DFT results

## Mg7Pd2Ag(11-20) slab [P3m1], film thickness 6.9 Å
HSE06 results
remark: doubtful: the cell's symmetry or starting geometry may have kept it from a lower structure
density of states within about 0.2 eV of the Fermi level: 0.431 states/eV per atom